First-principles data

Within a mean-field microkinetic model on rev-vdW-DF2 (worse than guessing on published processes), thermal ALD of Ir on Ir(111) from Ir(CH2CHCH2)3, then HCOOH (doses: 10 Pa for 2 s then 100 Pa for 10 s, with 5 s purges) (remark: this model missed its lab check; the precursor already loosens a ligand as it lands; the model has no sink for the precursor's carbon, so any that stays limits growth; rests on which adsorbates are assumed to crowd each other; the precursor may go on decomposing, so the real window may end far lower; the film may be impure; near this end, growth that counts as self-limited may still rise with the dose) is found to have a bottom of the ALD process temperature window, scan of 50–400 °C of 375 °C.